Computed values

Formula	Symmetry	Case	experiment	Method	Remark	Result
Ti$_2$Co$_4$CuRh	P4/mmm	-	-	DFT-r2SCAN	doubtful	mean density of states in a window of roughly ±0.4 eV centred on E$_F$ 0.494 states/eV per atom; spin polarisation in the vicinity of the Fermi level -73.71 %; largest atomic spin magnetic moment 1.787 μ_B
tetragonal URh2Si2	I4/mmm	(110)-plane biaxial strain: +2.4%	unstrained URh2Si2 (ThCr2Si2 type, I4/mmm): ordered moment = 2 μB (for U)	DFT-r2SCAN	-	mean density of states in a window of roughly ±0.4 eV centred on E$_F$ 0.527 states/eV per atom; largest atomic spin magnetic moment 2.358 μ_B
Ti$_7$In$_4$	R$\bar{3}$m	+1% uniaxial deformation along [0001]	-	BEEF-vdW	-	mean density of states in a window of roughly ±0.4 eV centred on E$_F$ 1.312 states/eV per atom; spin polarisation in the vicinity of the Fermi level -6.29 %
Ti$_5$Sn$_3$	P6$_3$/mcm	-	-	DFT (LDA)	-	mean density of states in a window of roughly ±0.4 eV centred on E$_F$ 0.967 states/eV per atom